Simulation summary

Crystal, Symmetry, Case, Theory, Mean radial shift ⟨Δr⟩ of the defect's first neighbours (negative if inward) [Å], Largest displacement magnitude among host-lattice atoms [Å]
Zn2GeSiN4, Pc, "neutral Ge-on-Zn antisite (site 2 of 2), 32-atom cell", DFT-PBEsol, 0.156, 0.390
gamma-MgH2, Pbcn, "neutral Mg vacancy, 24-atom cell", DFT-r2SCAN, 0.287, 2.609
cesium lithium sulfate, "P6_3, no. 173", "V_O^{0} (5-fold site), 28-atom cell", DFT-PBE, -0.148, 0.291
zinc sulfide, "R3m, no. 160", "V_Zn^{0} (site 1 of 4), 32-atom cell", DFT-PBEsol, -0.070, 0.134